DFT results

amorphous In2O3, In atom (bonded to 6 O; 3.82 Å from the defect) at interstitial H (charge -1; as a hydroxyl; nearest metals In at 2.4 Å, In at 2.5 Å, In at 2.6 Å, In at 2.8 Å and In at 3.1 Å) / HSE06 on r²SCAN geometries (remark: such values missed their lab check, which had only other elements; a learned potential made the glass; the structure isn't a minimum in HSE06; metals trap two of the electrons, and in HSE06 such forms are almost never as stable as charge +1; includes a lasting rearrangement of the glass) / ¹¹⁵In NMR quadrupolar coupling parameter C_Q 182 MHz
non-crystalline InGaZnO4 formed by cooling at 270 kelvin per picosecond, In atom (bonded to 5 O at 2.12 to 2.17 Å), defect-free, quenched sample 2 / r²SCAN with semicore states (remark: such values missed their lab check, which had only other elements; a learned potential made the glass) / ¹¹⁵In NMR quadrupolar coupling parameter C_Q 252 MHz
amorphous indium-zinc oxide (1:2 In:Zn), In atom (bonded to 4 O and 1 H; to 4 O without the defect; 1.86 Å from the defect) at interstitial H (charge -1; as H on metal; nearest metals Zn at 1.6 Å, In at 1.9 Å, Zn at 2.7 Å, Zn at 2.8 Å and Zn at 2.8 Å) / HSE06 on r²SCAN geometries (remark: such values missed their lab check, which had only other elements; a learned potential made the glass; the structure isn't a minimum in HSE06; usually not the lowest form at this charge; the sign means little, as η is near 1) / ¹¹⁵In NMR quadrupolar coupling parameter C_Q 321 MHz
amorphous In-Ga-Zn oxide (In:Ga:Zn = 2:1:2), In atom (bonded to 6 O at 2.09 to 2.33 Å), defect-free, quenched sample 2 / r2SCAN meta-GGA (remark: such values missed their lab check, which had only other elements; a learned potential made the glass) / ¹¹⁵In NMR quadrupolar coupling parameter C_Q -202 MHz / asymmetry η_Q of the quadrupole coupling tensor 0.89
amorphous phase of In-Ga-Zn-O with 1:3:2 cation stoichiometry, In atom (with a share of the trapped electrons; neighbours O at 2.10, 2.10, 2.16, 2.43 and 2.59 Å; nearest metal Ga at 2.60 Å; 2.71 Å from the defect) at interstitial H (charge -1; as a hydroxyl; nearest metals Zn at 2.4 Å, In at 2.7 Å, Ga at 2.7 Å, Zn at 2.7 Å and In at 2.8 Å) / LAK on r²SCAN geometries (remark: such values missed their lab check, which had only other elements; a learned potential made the glass; metals trap two of the electrons, and in HSE06 such forms are almost never as stable as charge +1; includes a lasting rearrangement of the glass) / ¹¹⁵In NMR quadrupolar coupling parameter C_Q -328 MHz / asymmetry η_Q of the quadrupole coupling tensor 0.54
amorphous phase of In-Ga-Zn-O with 4:1:1 cation stoichiometry, In atom (bonded to 5 O; to 6 O without the defect; 2.82 Å from the defect) at interstitial H (charge +1; as a hydroxyl; nearest metals In at 2.6 Å, Zn at 2.6 Å, In at 2.7 Å, In at 2.8 Å and Ga at 3.2 Å) / HSE06 on r²SCAN geometries (remark: such values missed their lab check, which had only other elements; a learned potential made the glass) / ¹¹⁵In NMR quadrupolar coupling parameter C_Q 233 MHz
amorphous In-Ga-Zn oxide (In:Ga:Zn = 3:1:2), In atom (bonded to 6 O; to 5 O without the defect; 2.59 Å from the defect) at interstitial H (charge -1; as a hydroxyl; nearest metals In at 2.6 Å, In at 2.7 Å, In at 3.0 Å, In at 3.0 Å and In at 3.1 Å) / LAK on r²SCAN geometries (remark: such values missed their lab check, which had only other elements; a learned potential made the glass; the structure isn't a minimum in HSE06; it may ionize in a larger cell; metals trap two of the electrons, and in HSE06 such forms are almost never as stable as charge +1; includes a lasting rearrangement of the glass) / ¹¹⁵In NMR quadrupolar coupling parameter C_Q 165 MHz
amorphous In-Ga-Zn oxide (In:Ga:Zn = 2:1:1), In atom (bonded to 5 O; 3.96 Å from the defect) at an O vacancy holding one H (charge +1; as H on metal; the missing O was bonded to 3 In and 1 Zn; nearest metals In at 1.9 Å, In at 2.5 Å, Zn at 2.6 Å, In at 2.7 Å and In at 3.3 Å) / LAK on r²SCAN geometries (remark: such values missed their lab check, which had only other elements; a learned potential made the glass; includes a lasting rearrangement of the glass) / ¹¹⁵In NMR quadrupolar coupling parameter C_Q -173 MHz